Simulation summary

Within HSE06-D3(BJ)//r²SCAN+rVV10, the etch step HF(g) → F (on 1 In) + H (on 1 P) (HF splitting its H-F bond, starting over In and P) on uncovered InP (110) crystal face (computational cell spanning 1.47 nm² in the surface plane) (remark: its k-points omit Γ, so the gap may be too wide) is found to have a computed electronic band gap of the thin slab prior to the step, with surface states included of 2.25 eV, a vacuum-referenced highest occupied eigenvalue of the slab prior to the step of -5.86 eV, a position of the slab's lowest empty level prior to reaction, with the vacuum level set to zero of -3.61 eV, a computed Eg of the thin slab at the TS, surface states included of 2.24 eV and a computed bandgap of the thin slab with surface states in the adsorbed-product configuration of 2.24 eV.

Within r²SCAN+rVV10, m-Hf0.5Zr0.5O2 (P21/c) with 3.12% N and 3.12% F on the anion sublattice (unstressed, disorder represented by a single Hf16Zr16O60N2F2 quasirandom cell) (remark: not checked against measurements) is found to have an orientationally averaged ε∞ of 4.76.

An N atom (in C4H10N; bonded to 2 C, and to Zr of the surface) of reacted Ta(NtBu)(NEt2)3 (split into C12H29N3Ta (on O and Zr) and C4H10N (on Zr)) on pristine monoclinic ZrO2(-111) (adsorption density 0.56 nm⁻²) was studied in HSE06 ΔSCF on r²SCAN+rVV10 geometries (remark: not checked against measurements; other products may be lower), where its N 1s core-level shift relative to N bonded to 2 C and Ta in gas-phase Ta(NtBu)(NEt2)3 equals -0.72 eV.

Within PBEsol on HSE06 geometries, a substitutional Ta impurity at the Al site (Ta_Al) in corundum (alumina) (q = -1, S = 3/2, approximately C3 symmetry) is found to have a total spin population on the Al atoms of 0.18 electrons, a total spin population on the O atoms of 0.89 electrons and a total spin population on the Ta atoms of 1.94 electrons.

the reaction CH2CH* → C2H2* + H* on Si/Ti-terminated C54-TiSi2(131) (axes a < b < c) was studied in rev-vdW-DF2 (remark: not checked against measurements), where its reaction energy for separately adsorbed reactants and products equals 0.13 eV.

Within r²SCAN on r²SCAN+rVV10 geometries, an N atom (in C2H6N; bonded to 2 C, and to Si of the surface) of reacted Ti(NMe2)4 (split into C6H18FN3Ti (with F from the slab, with no bond to the surface) and C2H6N (on Si)) on fluorine-passivated Si(100)-2×1 surface with a single F on every dimer atom (adsorption density 0.85 nm⁻²) (remark: other products may be lower) is found to have a Bader effective charge of nitrogen in the ground state of -1.56 e, a net Bader charge of the core-ionized nitrogen atom, core-hole charge included of -1.35 e and a gain in QTAIM electron population of the adsorbate due to the core hole (exaggerates the charge transfer) of 0.24.

Fe on Ga's site next to P on N's site in wurtzite GaN (P63mc) (charge 0, spin 5/2, about C3v symmetry, nucleus: N with 3 Ga at 1.94 Å and 1 Fe at 1.95 Å, 1.95 Å from the atom with the most spin, mean of 3 alike) was studied in HSE06, where its ¹⁴N principal hyperfine coupling constant (smallest in magnitude) equals 3.39 MHz, its intermediate-magnitude principal value of the ¹⁴N hyperfine tensor equals 3.51 MHz, its largest-magnitude principal value of the ¹⁴N hyperfine tensor equals 6.10 MHz and its core polarisation term of the ¹⁴N isotropic HFCC equals -1.54 MHz.

the reaction CH3CH(CH2)CH3* → CH3C(CH2)CH3* + H* on Al-terminated θ-CuAl2(001) precovered with 2.7 (Cp) per nm² (1.83 nm² of surface per periodic cell) was studied in harmonic transition-state theory on optB88-vdW//rev-vdW-DF2 (remark: the same calculation in rev-vdW-DF2 missed its lab check on clean surfaces' barriers; the layer rearranges into a higher form than its reference, and a lower one may exist), where its 200 °C forward rate constant, log10(k/s⁻¹) equals 1.4, its 300 °C forward rate constant, log10(k/s⁻¹) equals 3.5, its 400 °C forward rate constant, log10(k/s⁻¹) equals 4.9 and its log10 of the reverse reaction rate per site in s⁻¹ at unit coverages and 300 °C equals 0.0.

HCO adsorbed on Mo(110) precovered with 2.3 (EtCp) per nm² (1.75 nm² cell) was studied in r²SCAN+rVV10//rev-vdW-DF2 (remark: the same calculation in rev-vdW-DF2 missed its lab check on clean surfaces; the clean surface's cell may differ in width), where its change in adsorption energy relative to the clean surface (positive = weaker binding) equals 0.20 eV.

Within r²SCAN with HSE06 band edges, Rh on Ti's site in rhombohedral BaTiO3 (R3m) (remark: a further charge may be stable) is found to have a most positive stable charge of 2 e and a lowest stable charge state of -2 e.

Within r²SCAN+rVV10, layered hexagonal (held flat) ZnO with Ca on 8.33% of the cation sites (clamped to the wurtzite phase's (0001) plane at 0% biaxial strain, one quasi-random Zn44Ca4O48 cell) is found to have a mean net Bader charge of Zn of 1.30 e, a mean net Bader charge of Ca of 1.51 e and a mean net Bader charge of O of -1.31 e.

Within r2SCAN, an O atom (bonded to 4 In; 3.41 Å from the defect) at an O vacancy (charge +2; the missing O was bonded to 2 In and 1 Ga; nearest metals Ga at 1.8 Å, In at 2.0 Å, In at 2.5 Å, In at 3.4 Å and Zn at 3.5 Å) in a-InGaZnO (In:Ga:Zn = 3:1:1) (remark: not checked against measurements; a learned potential made the glass; includes a lasting rearrangement of the glass; without the cell's charged background, about 0.2 eV higher per unit of positive charge; with the core hole its sign may differ) is found to have an initial-state O 1s binding energy relative to the average for oxygen in the defect-free film of 0.89 eV and an initial-state oxygen 1s core-electron binding energy minus that of the same atom without the defect of 0.19 eV.

A Ni interstitial defect (Ni_i) in ordered ZnSe0.25S0.75 (P-43m) (chemically ordered alloy) was studied in HSE06 (remark: a lower state may be missing; this method missed its lab check on levels), where its emission linewidth at 300 K for hole capture by the 0 charge state equals 0.39 eV.

The Sc–Nb complex (Sc_Hf–Nb_Hf) in monoclinic hafnium oxide (P21/c) (charge +1, spin 1/2, about C1 symmetry, nucleus: Hf with 7 O at 2.03 to 2.23 Å, 2.15 Å from the atom with the most spin) was studied in HSE06 (remark: the isotropic part lacks core polarization), where its principal component of A(¹⁷⁷Hf) with the smallest absolute value equals -17.1 MHz, its intermediate-magnitude principal value of the ¹⁷⁷Hf hyperfine tensor equals -18.0 MHz and its largest-magnitude principal value of the ¹⁷⁷Hf hyperfine tensor equals -19.7 MHz.

Within r²SCAN+rVV10//rev-vdW-DF2, TaF5* → TaF4* + F* on TaSi2(10-12), Si-terminated, 3.9 N(CH3)2 nm⁻² precoverage (1.53 nm² of surface per periodic cell) (remark: the same calculation in rev-vdW-DF2 missed its lab check on clean surfaces' barriers; the layer rearranges into a higher form than its reference, and a lower one may exist; it binds differently on the clean surface) is found to have a change in apparent activation energy relative to the clean surface, both measured from the gas phase of 0.81 eV.

Within HSE06, an O vacancy near the interface of amorphous La2O3 on amorphous SiO2 (1.8 Å into the amorphous La2O3 from interface 1, at a site bonded to 4 La) (remark: one site in one model; a metastable level; the glass itself may hold the carrier; a nearby site is lower; a lower state of another sort isn't counted; this method missed its lab check) is found to have a thermodynamic transition level ε(+1/0) relative to the valence band maximum of amorphous La2O3 of 4.18 eV, an energy from the +1/0 transition level up to the amorphous La2O3 CBM of 0.55 eV, a thermodynamic transition level ε(+1/0) relative to the valence band maximum of amorphous SiO2 of 6.26 eV and an energy from the +1/0 transition level up to the amorphous SiO2 CBM of 1.21 eV.